DFT results

HSE06 with spin-orbit coupling gives Ga2BiP [I-42d] an E$_{g}$,dir − E$_{g}$ (HSE06+SOC) of 0.00 eV and a spin–orbit lowering of the HSE06 gap E$_{g}$ of 0.29 eV.
HSE06 with spin-orbit coupling gives Rb$_{2}$TeCl$_{4}$ [P4/mmm] an E$_{g}$,dir − E$_{g}$ (HSE06+SOC) of 0.04 eV and a spin–orbit lowering of the HSE06 gap E$_{g}$ of -0.09 eV.
HSE06 with spin-orbit coupling predicts that Li$_{2}$TeCl$_{6}$ [P$\bar{3}$1m] has an E$_{g}$,dir − E$_{g}$ (HSE06+SOC) of 0.00 eV and a spin–orbit lowering of the HSE06 gap E$_{g}$ of 0.32 eV.
HSE06 with spin-orbit coupling gives bismuth magnesium titanate [R3] an E$_{g}$,dir − E$_{g}$ (HSE06+SOC) of 0.07 eV and a spin–orbit lowering of the HSE06 gap E$_{g}$ of 0.35 eV.
HSE06 with spin-orbit coupling gives PbPt2O6 [P-31m] an E$_{g}$,dir − E$_{g}$ (HSE06+SOC) of 0.14 eV and a spin–orbit lowering of the HSE06 gap E$_{g}$ of -0.09 eV.
HSE06 with spin-orbit coupling predicts that PtGeS [Pca2$_{1}$] has an E$_{g}$,dir − E$_{g}$ (HSE06+SOC) of 0.56 eV and a spin–orbit lowering of the HSE06 gap E$_{g}$ of -0.01 eV.
HSE06 with spin-orbit coupling predicts that ordered PbSe$_{0.5}$S$_{0.5}$ [R$\bar{3}$m] has an E$_{g}$,dir − E$_{g}$ (HSE06+SOC) of 0.00 eV.
HSE06 with spin-orbit coupling gives Ag2HgGeTe3S [P1] an E$_{g}$,dir − E$_{g}$ (HSE06+SOC) of 0.00 eV and a spin–orbit lowering of the HSE06 gap E$_{g}$ of 0.16 eV.
HSE06 with spin-orbit coupling predicts that MgSnP2 [I-42d] has an E$_{g}$,dir − E$_{g}$ (HSE06+SOC) of 0.00 eV and a spin–orbit lowering of the HSE06 gap E$_{g}$ of 0.01 eV.
HSE06 with spin-orbit coupling gives Mg$_{9}$Si$_{5}$ [P6$_{3}$/m] an E$_{g}$,dir − E$_{g}$ (HSE06+SOC) of 0.30 eV and a spin–orbit lowering of the HSE06 gap E$_{g}$ of 0.00 eV.
HSE06 with spin-orbit coupling gives Cu$_{2}$ZnGeTe$_{3}$S [Cm] an E$_{g}$,dir − E$_{g}$ (HSE06+SOC) of 0.23 eV and a spin–orbit lowering of the HSE06 gap E$_{g}$ of 0.12 eV.
HSE06 with spin-orbit coupling gives SrCdO2 [P4/mmm] an E$_{g}$,dir − E$_{g}$ (HSE06+SOC) of 0.51 eV and a spin–orbit lowering of the HSE06 gap E$_{g}$ of 0.00 eV.
HSE06 with spin-orbit coupling gives Al5Sb3Te3 [Pmm2] an E$_{g}$,dir − E$_{g}$ (HSE06+SOC) of 0.07 eV and a spin–orbit lowering of the HSE06 gap E$_{g}$ of 0.06 eV.